Simulation summary

compound; symmetry; system; method; result
SnSiO4; -; (010) surface slab, about 9 Å thick ({100} on the underlying tetragonal axes), with Se for the outermost O; GGA-PBEsol; "average distance from each atom to its closest neighbor 1.881 Å; out-of-plane distance between the outermost atoms 11.29 Å; distance from a substituted site to the nearest host atom in the film 2.306 Å"
ScSbSe2Te; R3m; sheet, 1 layer; PBE+D3(BJ); energy of cleavage 0.49 J/m²